{"formula": "ordered Mg₀.₆₂₅Zn₀.₃₇₅", "sg": "No. 193", "case": "Au at the Mg position (Au_Mg) (8-fold site), 1 in 20", "xc": "r2SCAN meta-GGA", "density of states N(E) averaged over approximately E_F ± 0.4 eV [states/eV per atom]": 0.308}
{"formula": "Mo₃GeSi₅", "sg": "No. 44", "case": "(010) face, 4.8 Å film", "xc": "DFT (PBEsol)", "work function [eV]": 4.86}